DFT results

1. fluorinated anatase TiO2(101), with 5.2 terminal F and 5.2 bridging F per nm², surface Ti atom (bonded to 2 F and 4 O, and to O of the adsorbate; 1.4 Å below the adsorbate-free surface's top heavy atom) beside intact adsorbed iPrOH, coverage 0.86 per nm²: r2SCAN on r2SCAN+rVV10 geometries (remark: less sure, as electrons probably drifted into a level that the hole pulls down) Bader charge of Ti with the core hole (hole charge included) 2.17 e